Calculated properties

- Au1 Cu1 in No. 123, CuAu I-type structure: DFT-r2SCAN Bader charge of Cu (on the site beside 8 Au and 4 Cu) 0.34 e, Bader charge of Au (on the site beside 8 Cu and 4 Au) -0.34 e
- Zn_Si near the a-SiO₂/a-InGaZnO₄ interface, d = 5.7 Å from interface 2 into a-SiO₂, local coordination 4 × O: DFT-HSE06 (remark: one site in one model) net spin moment (charge state 0) 0.00 μB, length of the Zn atom's shortest bond, to O (charge state 0) 1.750 Å, intrinsic atomic orbital (IAO) charge of the Zn atom (charge state 0) 1.50 e
- ZB GaAs, defect pair of a C substitutional on As and an As vacancy defect, overall spin moment 1 μB when the defect charge is -1, 0 μB when it is -2: DFT-HSE06 (remark: one charge is never the lowest (negative U); the pair isn't bound at some charges; such energies were too low in their lab check) vertical photoionization energy (electron release from charge -2) 0.90 eV, vertical emission energy if radiative (hole capture at charge -2) 0.45 eV
- reaction [WO(C₆H₄O₂)(C₆H₅O₂)(OH)] + C₆H₆O₂ ⇌ [WO(C₆H₄O₂)(C₆H₅O₂)₂] + H₂O in aqueous solution, ligand, in any protonation state: catecholate: ωB97M-V/SMD//B3LYP-D4 with no outer waters (remark: not checked against measurements, and ωB97M-V/SMD's mean absolute error on binding constants is 9.3 log units) log10 of the equilibrium constant at 25 °C -1.7, standard Gibbs energy of reaction at 25 °C 9.7 kJ/mol
- the gas-phase abstraction Al(C2H5)3 + Br → Al(CH3CH)(C2H5)2 + HBr: collision-limit rate theory on PW6B95-D3(BJ)//ωB97X-D3(BJ) (remark: no saddle was found, and the real rate may be far lower; the pair may be trapped as a complex) log10 of an upper bound on the rate constant in cm³ molecule⁻¹ s⁻¹ (100 °C, high-pressure limit) -10.5, log10 of an upper bound on the rate constant in cm³ molecule⁻¹ s⁻¹ (200 °C, high-pressure limit) -10.0, log10 of an upper bound on the rate constant in cm³ molecule⁻¹ s⁻¹ (300 °C, high-pressure limit) -9.7, log10 of an upper bound on the rate constant in cm³ molecule⁻¹ s⁻¹ (400 °C, high-pressure limit) -9.5
- Ge(100)-(2×1):Cl (one Cl per dimer atom) with 3.1 O per nm² adsorbed, reaction H2O(g) → O(surface) + H2(g), 1.28 nm² supercell: HSE06//r2SCAN+rVV10 (remark: r2SCAN+rVV10 missed its lab check on metals; a rebuilt layer, which a real surface needn't reach) mean reaction energy (from zero up to this coverage) 0.41 eV
- bare (0001) face of beta-Si₃N₄, F atom (in F4Mo; bonded to Mo, and to Si of the surface) of reacted MoF6 (split into F3Mo (on N) and 3 × F (on Si)), surface coverage 0.67 nm⁻²: r2SCAN+rVV10 (remark: the surface is metastable, as it has a lower form; other products may be lower) bond length F-Mo 2.33 Å, bond length F-Si (to the surface) 1.67 Å, height above the adsorbate-free surface's top heavy atom 1.0 Å
- amorphous Ga-Zn-O with Ga:Zn = 1:2, Ga atom (neighbours O at 1.83, 1.88 and 1.89 Å; H at 1.62 Å; nearest metal Zn at 2.82 Å; 1.62 Å from the defect) at an O vacancy holding one H (charge -1; as H on metal; the missing O was bonded to 1 Ga and 3 Zn; nearest metals Ga at 1.8 Å, Zn at 2.1 Å, Zn at 2.2 Å, Zn at 2.8 Å and Zn at 3.2 Å): DFT-r2SCAN (remark: not checked against measurements; a learned potential made the glass; metals trap two of the electrons, and in HSE06 such forms are almost never as stable as charge +1; without the cell's charged background, about 0.2 eV higher per unit of positive charge; with the core hole its sign may differ) initial-state Ga 1s binding-energy shift (relative to its element's mean in the defect-free film) 0.49 eV, initial-state Ga 1s binding-energy shift (relative to the same atom without the defect) 0.15 eV
- diamond cubic Si in Fd-3m, Ge on Si's site next to Te on Si's site, charge +1, spin 1/2, about C3v symmetry, nucleus: Si with 4 Si at 2.35 to 2.36 Å, 10.06 Å from the atom with the most spin, mean of 3 alike: PBEsol on HSE06 geometries (remark: probably depends on the cell's size; sensitive to the k-mesh) net spin on the atom (in its Voronoi cell) 0.005 electrons
- amorphous InGaZnO₄ with a surface OH density of 6.9 nm⁻², reaction O-H* + ZrCl4 → O-ZrCl3* + HCl (first ligand exchange), cell area 1.16 nm²: r2SCAN+rVV10 (remark: not checked against measurements; one patch of a glass that a learned potential made; other bonds change too) reaction energy (from the separated reactants to the separated products) -1.33 eV, reaction energy (from the separated reactants to the adsorbed products, before desorption) -1.66 eV, desorption energy of the gaseous product 0.34 eV
- amorphous In-Ga-Zn oxide (In:Ga:Zn = 4:1:1), O atom (bonded to 2 In and 1 Ga at 1.82 to 2.22 Å), defect-free, quenched sample 7: LAK on r2SCAN geometries (remark: such values missed their lab check; a learned potential made the glass) quadrupole coupling C_Q of ¹⁷O 4.36 MHz
- monoclinic ZrO₂ in No. 14, defect pair of a C substitutional on O and a Nb substitutional on Zr, charge -2, spin 1/2, on the O site with 4 Zr at a mean 2.21 Å, about C1 symmetry, nucleus: Zr with 7 O at 2.06 to 2.27 Å, 3.46 Å from the atom with the most spin: DD-PBE0 on HSE06 geometries (remark: hardly checked against measurements for such a metal; the isotropic part is numerically unsure by about 3 MHz; the isotropic part lacks core polarization) isotropic ⁹¹Zr hyperfine coupling a -5.79 MHz
- Ni(CO) adsorbed on the mixed aluminum/nickel-terminated (110) face of NiAl already covered with 4.3 Al(CH₃) species per square nanometer, supercell area of 0.94 nm²: RPBE//rev-vdW-DF2 (remark: the same calculation in rev-vdW-DF2 missed its lab check on clean surfaces) formation energy (against Ni(s), CH4(g), H2O(g) and H2(g)) 0.71 eV, change in adsorption energy from the clean surface (positive if weaker) -1.40 eV
- gas-phase abstraction Sc(Me-amd)Cp2 + OH → Sc(CH3NC(CH3)NCH2)Cp2 + H2O, Me-amd: N,N'-dimethylacetamidinate: ωB97M-V//ωB97X-D3(BJ) (remark: this method missed its lab check on transition metals' reaction enthalpies) reaction enthalpy at 298 K -132.8 kJ/mol, Gibbs energy of reaction at 100 °C and 1 bar -132.3 kJ/mol, Gibbs energy of reaction at 200 °C and 1 bar -132.8 kJ/mol, Gibbs energy of reaction at 300 °C and 1 bar -133.4 kJ/mol, Gibbs energy of reaction at 400 °C and 1 bar -134.2 kJ/mol
- amorphous In-Ga-O with In:Ga = 3:1, random atom, pristine: r2SCAN ΔSCF (remark: not checked against measurements; a learned potential made the glass) core-level O 1s binding-energy shift (relative to its element's mean in the defect-free film, mean over the 11 sites where it's bonded to 3 In) -0.29 eV, core-level O 1s binding-energy shift (relative to its element's mean in the defect-free film, mean over the 16 sites where it's bonded to 3 In and 1 Ga) 0.32 eV, core-level O 1s binding-energy shift (relative to its element's mean in the defect-free film, mean over the 11 sites where it's bonded to 4 In) 0.07 eV, core-level O 1s binding-energy shift (relative to its element's mean in the defect-free film, mean over the 8 sites where it's bonded to 1 In and 2 Ga) 0.04 eV
- adsorbate-free W(110), surface W atom (bonded to 10 W, and to Cl and P of the adsorbate; 0.1 Å above the adsorbate-free surface's top heavy atom) beside reacted PCl3 (split into P (on W) and 3 × Cl (on W)), surface coverage 0.88 nm⁻²: RPBE ΔSCF on r2SCAN+rVV10 geometries (remark: its lab check passed, but had no case like this; other products may be lower) core-level W 4f7/2 binding energy (from the Fermi level, calibrated to one measured line) 31.44 eV, core-level W 4f7/2 binding-energy shift (relative to the substrate's own line) 0.05 eV
- 4H-SiC, defect pair of antisite C on the Si sublattice and antisite Si on the C sublattice, 4H, q = 0, Si site (4 × C at 1.88–1.89 Å) + C site (4 × Si at 1.88–1.90 Å): DFT-r2SCAN (remark: such values missed their lab check) initial-state C 1s binding-energy shift from the perfect crystal (one atom 0.9 Å from the defect's centre) 2.47 eV, initial-state C 1s binding-energy shift from the perfect crystal (mean over 3 atoms 2.1 Å from the defect's centre) 0.83 eV
- the reaction Rh(acac)(cod)* → Rh(acac)* + cod* on Rh(211) precovered with 1.1 acac per nm², 1.78 nm² cell, acac: acetylacetonate, cod: 1,5-cyclooctadiene: harmonic transition-state theory on optB88-vdW//rev-vdW-DF2 (remark: the same calculation in rev-vdW-DF2 missed its lab check on clean surfaces' barriers; the barrier may be far too high, as the path may not begin at the reactant's lowest pose; close to its periodic image, so may depend on the cell's size; DFT didn't follow the whole path; may be too fast, as any rise to the separated fragments isn't counted) log10 of the forward rate constant in s⁻¹ (200 °C) 2.5, log10 of the forward rate constant in s⁻¹ (300 °C) 4.4, log10 of the forward rate constant in s⁻¹ (400 °C) 5.8, log10 of the reaction probability per collision from the gas (300 °C, if the layer doesn't block it) 0.0
- hydroxylated wurtzite ZnO(0001), with 5.6 bridging OH per nm², surface O atom (bonded to H and Zn, and to Si of the adsorbate; donating an H bond to O; 0.7 Å above the adsorbate-free surface's top heavy atom) beside intact adsorbed SiH4, coverage 0.92 per nm²: r2SCAN on r2SCAN+rVV10 geometries (remark: the slab has an unscreened polarization field; at best metastable, as a reacted form is lower; a bond of the surface opens) Bader charge of O (ground state) -1.48 e, Bader charge of O (with the core hole, counting its charge) -0.90 e
- nitrogen vacancy with an added hydrogen atom near the interface of SiO₂ deposited on the polar faces of GaN, interface 2 (SiO₂ on N-polar GaN(0001̄)), 5.9 Å into the GaN: DFT-HSE06 (remark: one site in one model; a metastable level; the passivant doesn't stay bonded at the defect; this method missed its lab check) transition level above valence band of GaN (+2/+1) 2.51 eV
- monoclinic HfO₂(001) slab confined between the (001) faces of two Ti₃AlC electrodes, O atom (bonded to 2 Hf at 2.02 to 2.05 Å and 1 Y at 2.27 Å; bonded to the added Y; 4.8 Å into the monoclinic HfO2(001) from the electrode's outer plane) at Y on Hf's site (2.9 Å into the monoclinic HfO2(001) from the electrode's outer plane) in a stack: DFT-r2SCAN (remark: one small model of the interface; the stack's own moments are left out) Bader charge of O (ground state) -1.35 e, gain of electrons on the atom with a core hole (in the bands within about 1 eV of the Fermi level) 0.00
- freestanding (100)-oriented rutile SnO₂ (P42/mnm) film 6 cation layers thick, 2×1 cell, on both faces each of 2 O replaced by 2 F, 30 Å² cell: r2SCAN+rVV10 (remark: the same calculation in HSE06 missed its lab check; the k-mesh can miss a band edge) ionisation energy (from the bulk band edge, mean of both faces) 9.81 eV
- isolated slab with 8 metal-atom layers built from bulk ferroelectric Pca21 Hf₀.₅Zr₀.₅O₂ in the (011) orientation, polarization along c, alternating Hf and Zr planes, 1 × (O²⁻ added at +P, O²⁻ taken off at −P) per 37 Å² cell: r2SCAN+rVV10 (remark: not checked against measurements; includes the effect of the field from its faces' net charge; the bare film is only metastable; it may have no barrier to the lower form; only metastable) energy change from the bare film (per pair of charges put on the faces, negative if favorable) -0.030 eV
- wurtzite GaN in No. 186, defect pair of a Fe substitutional on Ga and a N self-interstitial, charge +2, spin 2, about C1 symmetry, nucleus: N with 1 N at 1.18 Å, 1 Fe at 2.04 Å and 1 Ga at 2.24 Å, part of the defect, 2.04 Å from the atom with the most spin: DFT-HSE06 (remark: may be spin-contaminated) principal ¹⁴N hyperfine value (smallest in size) -3.08 MHz, principal ¹⁴N hyperfine value (middle in size) 5.26 MHz, principal ¹⁴N hyperfine value (largest in size) 5.34 MHz, core-polarization part of the isotropic ¹⁴N hyperfine coupling 3.08 MHz
- missing arsenic atom near the interface of In₀.₅Al₀.₅As coherently grown on In₀.₅Ga₀.₅As(001), in the In₀.₅Ga₀.₅As, 9.5 Å away from interface 2, site bonded to 2 gallium and 2 indium atoms: HISS (remark: one site in one model; one charge is only metastable; the same calculation in HSE06 missed its lab check) transition level above valence band of In0.5Ga0.5As (+3/+1) -0.11 eV, transition level above valence band of In0.5Ga0.5As (+2/+1) -0.40 eV, transition level above valence band of In0.5Ga0.5As (+1/0) 0.99 eV
- amorphous In-Zn oxide (In:Zn = 2:1), O atom (bonded to 2 In and 2 Zn; to 2 In and 1 Zn without the defect; 2.70 Å from the defect) at an O vacancy holding one H (charge -1; as H on metal; the missing O was bonded to 3 In; nearest metals In at 1.7 Å, In at 1.9 Å, In at 2.2 Å, In at 3.3 Å and In at 3.7 Å): HSE06 on r2SCAN geometries (remark: such values missed their lab check; a learned potential made the glass; it may ionize in a larger cell; metals trap two of the electrons, and in HSE06 such forms are almost never as stable as charge +1) quadrupole coupling C_Q of ¹⁷O -2.64 MHz
- ZnSnO₃ (amorphous), reaction Zn-O + H2O → Zn-OH + H-O of one molecule with one Zn-O bond, for cleavage of one typical Zn–O bond of length 2.06 Å, Zn center bound to 5 O, departing O bound to 2 Sn and 2 Zn, angles at O of 104°, 109° and 110° to the bond: r2SCAN+rVV10 (remark: this method missed its lab check on reaction energies; a learned potential made the glass; other bonds change too; the search is unsure in glasses with a metal; the energy may include a settling of the glass) reaction energy (from the free gas and the empty glass, negative if favourable) 0.92 eV
- Cd1 Mg3 Te4 in No. 215, W interstitial, alloy with an ordered atomic arrangement: DD-RSH-CAM (remark: a lower state may be missing; spin-orbit coupling matters here, and is left out; less sure for a partly filled d or f shell; a charge may not be stable; this method missed its lab check) transition level above valence band (+2/+1) 1.85 eV, transition level below conduction band (+2/+1) 1.50 eV, transition level above valence band (+1/0) 2.06 eV, transition level below conduction band (+1/0) 1.30 eV
- amorphous In-Ga-Zn oxide (In:Ga:Zn = 1:2:1), In atom (bonded to 5 O; 3.80 Å from the defect) at an O vacancy holding two H (charge 0; as two H on metals; the missing O was bonded to 2 Ga and 1 Zn; nearest metals Zn at 1.7 Å, Ga at 1.9 Å, Ga at 2.1 Å, Ga at 3.1 Å and Zn at 3.3 Å): LAK on r2SCAN geometries (remark: such values missed their lab check, which had only other elements; a learned potential made the glass) quadrupole coupling C_Q of ¹¹⁵In 114 MHz
- bare α-Al2O3(0001), reaction SiCl4 → SiCl3* + Cl* (dissociative adsorption), cell area 1.37 nm²: HSE06-D3(BJ)//r2SCAN+rVV10 (remark: not checked against measurements) adsorption energy before reaction (negative if bound) -0.89 eV, reaction energy (from the separated reactants to the product) -2.08 eV, reaction energy (from the separated reactants to the product, at the best site found) -2.45 eV
- ionization of [Pd(C₂O₄)(H₂O)₂] in water to its conjugate base [Pd(C₂O₄)(OH)(H₂O)]⁻ and H⁺, ligand, in any protonation state: oxalate: ωB97M-V/SMD//B3LYP-D4 with 12 explicit outer waters plus a DLPNO-CCSD(T) correction found without them (remark: the same calculation in ωB97M-V/SMD missed its lab check; the method's mean absolute error on like measurements is 1.9 log units) pKa at 25 °C 8.9
- single Os atom adsorbed on monolayer MoSe₂: DFT-PBEsol (remark: the same calculation in r2SCAN+rVV10 missed its lab check on metal adatoms; the adatom is metastable, as it's lower once it enters or rearranges the surface) adsorption energy from the free atom (negative if bound) -3.343 eV